DFT results

DD-r2SCAN run on zinc-blende AlAs (F-43m), O on As's site, in its lowest form at each charge (remark: not checked against measurements) finished: lowest principal value of the elastic dipole (positive if it expands the crystal) (charge -1, Fermi level at the valence band top) = -18.6 eV, middle principal value of the elastic dipole (positive if it expands the crystal) (charge -1, Fermi level at the valence band top) = -15.4 eV, highest principal value of the elastic dipole (positive if it expands the crystal) (charge -1, Fermi level at the valence band top) = -1.9 eV
HSE06 run on hexagonal La2O3, pair made of N at the O position and an O vacancy, most stable configuration of each charge state (remark: not checked against measurements) finished: lowest principal value of the elastic dipole (positive if it expands the crystal) (charge -1, Fermi level at the valence band top) = 6.2 eV, middle principal value of the elastic dipole (positive if it expands the crystal) (charge -1, Fermi level at the valence band top) = 10.2 eV, highest principal value of the elastic dipole (positive if it expands the crystal) (charge -1, Fermi level at the valence band top) = 10.4 eV
HSE06 run on monoclinic HfO2, W at the Hf position, most stable configuration of each charge state (remark: not checked against measurements) finished: lowest principal value of the elastic dipole (positive if it expands the crystal) (charge +2, Fermi level at the valence band top) = -12.4 eV, middle principal value of the elastic dipole (positive if it expands the crystal) (charge +2, Fermi level at the valence band top) = -4.9 eV, highest principal value of the elastic dipole (positive if it expands the crystal) (charge +2, Fermi level at the valence band top) = -0.7 eV
RPBE run on α-Ti, monovacancy (remark: the same calculation in PBEsol missed its lab check) finished: lowest principal value of the elastic dipole (positive if it expands the crystal) = -5.4 eV, middle principal value of the elastic dipole (positive if it expands the crystal) = -3.8 eV, highest principal value of the elastic dipole (positive if it expands the crystal) = -3.8 eV